Simulation summary

Calculations on Al2CoCu (space group P4/mmm, tetragonal) with r2SCAN yield a mean density of states in a window of roughly ±0.2 eV centred on EF of 0.267 states/eV per atom, a mean Fermi velocity ⟨vF⟩ of 7.601 10⁵ m/s, a spin polarization near the Fermi level of 9.03 % and a max. atomic spin moment ms of 0.712 Bohr magnetons.

With PBE, we obtain for a (0 1 0)-oriented O4PtRh surface (space group Cmmm, orthorhombic) (6.4 Å thin film) a mean density of states in a window of roughly ±0.2 eV centred on EF of 0.657 states/eV per atom.

Calculations on a (1 0 0)-oriented CdHf4Pt surface (space group C2/m, monoclinic) (17.3 Å thin film) with r2SCAN yield a mean density of states in a window of roughly ±0.2 eV centred on EF of 0.819 states/eV per atom.

Calculations on Cu2GaSr (space group R-3m, rhombohedral) with PBE+D4 yield a mean density of states in a window of roughly ±0.2 eV centred on EF of 0.480 states/eV per atom and a mean Fermi velocity ⟨vF⟩ of 6.253 10⁵ m/s.